Computed values

Compound & Symmetry & Method & Result \\
\hline
FeMnNbGe & F4̄3m & r2SCAN meta-GGA & fractional change in magnetic moment per fractional change in volume 1.98; hydrostatic bulk modulus 145 GPa \\
LaBN₂ & R3̄c & r2SCAN meta-GGA & dNN(B–N) 1.47 Å; dNN(La–N) 2.56 Å \\
Ru₂Ga₂Cu₃CaO₁₂ & C2/m & r2SCAN meta-GGA & total magnetic moment per atom 0.15 Bohr magnetons per atom \\
FeHg₂RbF₈ & P1̄ & r2SCAN+U & magnitude of ms(Fe) with SOC 4.04 Bohr magnetons \\
Sc₅Te & Cm & r2SCAN meta-GGA & total magnetic moment per atom 0.00 Bohr magnetons per atom \\
Sr₃RbBr₇ & C2/m & HSE06 hybrid DFT & calculated energy band gap 5.13 eV \\
Sr2YMn2GaO7 & Ima2 & r2SCAN+U & me* (DOS) 0.68 mₑ; effective conduction band density of states (300 K) 1.4e+19 cm⁻³; separation between the lowest conduction band and the next one of the same spin 0.00 eV; hole effective mass 4.0 mₑ; mh* (DOS) 11 mₑ; effective valence band density of states (300 K) 9.4e+20 cm⁻³ \\
Hg₃RbF₇ & C2/m & r2SCAN meta-GGA & calculated smallest direct gap including spin–orbit coupling (SOC) 1.78 eV \\
Zn₂AgRh & P4/mmm & r2SCAN meta-GGA & main component Vzz of the EFG tensor at Rh 1.80 ×10²¹ V/m²; asymmetry parameter of the electric field gradient at Rh 0.00; main component Vzz of the EFG tensor at Ag 11.2 ×10²¹ V/m²; asymmetry parameter of the electric field gradient at Ag 0.00; main component Vzz of the EFG tensor at Zn 4.60 ×10²¹ V/m²; asymmetry parameter of the electric field gradient at Zn 0.01 \\
InAtBr₂ & C2/m & r2SCAN+rVV10 & formation enthalpy -0.81 eV per atom \\
LaCaSi₃ & Cmcm & r2SCAN meta-GGA & mean atomic volume 22.4 Å3/atom \\
BiAlB₂O₆ & C2 & r2SCAN meta-GGA & energy offset between the first and second valence bands 0.29 eV \\
calcium diiodide & P3̄m1 & r2SCAN+rVV10 & average net Bader charge per Ca atom 1.52 e; average net Bader charge per I atom -0.76 e \\
Bi₂Pd₂Ba & P2₁/m & r2SCAN+rVV10 & reflectance dip wavelength 500 nm; dip reflectance 30 % \\
Cu12Au3Ga & P4/mmm & r2SCAN meta-GGA & CIELAB lightness L* 85; CIELAB a* 2; CIELAB yellow-blue coordinate b* 11; CIE 1976 a,b chroma 11 \\
LiC4PN4F2 & Pbcm & HSE06 hybrid DFT & calculated lowest direct bandgap 7.42 eV; calculated electronic band gap Eg with SOC included 7.42 eV \\
Co₂CsP₂ & I4/mmm & r2SCAN meta-GGA & small-sphere absorption in water over the 400–700 nm range 19 μm²/μm³; small-sphere absorption in water over the 700–1350 nm range 6.4 μm²/μm³ \\
CrErO₄ & I4₁22 & r2SCAN+U & in-plane electron effective mass m*ab 6.7 mₑ; me* along c 2.3 mₑ \\
YAcF6 & P42/m & r2SCAN shifted to the HSE06 gap & n(0) 1.54; optical dielectric constant 2.37; refractive index at a wavelength of 589 nm 1.55; optical birefringence (λ → ∞) 0.003; birefringence at 589 nm 0.003; Abbe number 97 \\
FeMoV₆ & Cmmm & r2SCAN meta-GGA & calculated energy band gap 0.00 eV \\
TiGa₂MgO₆ & R3 & r2SCAN meta-GGA & dE_g/dP 11.7 meV/GPa; calculated dE_g/d ln V -2.40 eV; calculated aV (lowest direct gap) -2.61 eV; hydrostatic bulk modulus 204 GPa \\
Zn₄Cu₂Hf & I4/mmm & r2SCAN meta-GGA & shortest Cu–Cu bond length 2.43 Å; shortest Zn–Zn bond length 2.50 Å; dNN(Hf–Zn) 2.74 Å \\
FeBaAsO & P4/nmm & r2SCAN meta-GGA & degree of spin polarization of the current -7 % \\
Pt₈PdCaSr₂ & R3̄m & r2SCAN meta-GGA & Fermi-level DOS including spin-orbit effects 0.64 per eV per atom \\